Calculated properties

TASK predicts that an O vacancy with added NH near the interface of amorphous SiO2 on amorphous InGaZnO4 (0.3 Å into the amorphous SiO2 from interface 1) (remark: one site in one model; a metastable level in HSE06; the passivant doesn't stay bonded at the defect; includes a wider rearrangement of the stack; the same calculation in HSE06 missed its lab check) has a (+2/+1) charge transition level above the a-InGaZnO$_{4}$ VBM of 0.32 eV.